Simulation summary

Within r2SCAN meta-GGA, HfTaB2 (Amm2, No. 38) is found to have a D_calc of 13.19 g cm⁻³, an energy above the convex hull of competing phases of 10 meV atom⁻¹, a cohesive energy of the solid of 7.51 eV atom⁻¹ and a DOS at the Fermi level of 0.30 per eV per atom.

Within r2SCAN meta-GGA, Hf3ZnN (Cmcm, No. 63) is found to have a lowest antisite pair formation energy of 3.56 eV.

Ba3Al3N5 (P-1) was studied in r2SCAN meta-GGA, where its D_calc equals 5.24 g cm⁻³, its energy above the convex hull of competing phases equals 42 meV atom⁻¹ and its cohesive energy of the solid equals 4.89 eV atom⁻¹.

The (01-18) surface of Ca3SnSe4 (R-3m) was studied in band alignment in G0W0 (on r2SCAN's bands), where its IP (G0W0) equals 4.94 eV and its electron affinity χ at the G_0W_0 level equals 2.45 eV.

Within r2SCAN+U+rVV10, Ni(NO3)2·2H2O (P21/c, No. 14) (remark: the magnetic order is undecided) is found to have a max. atomic moment of 1.72 Bohr magnetons, a saturation magnetisation μ_0M_s of 0.17 T and an energy advantage of parallel spin alignment over the best alternative arrangement of 0.0 meV per magnetic atom.

Within r2SCAN meta-GGA, the (201) surface of Ir3Si2 (Pnma) is found to have a work function Φ of 5.16 eV.

Ag2HfSe2S (Cmc21, No. 36) was studied in r2SCAN+rVV10, where its bulk elastic modulus equals 40 GPa.

Rb2In7Bi (P-4m2, No. 115) was studied in r2SCAN+rVV10, where its magnetization M equals 0.00 μB per atom.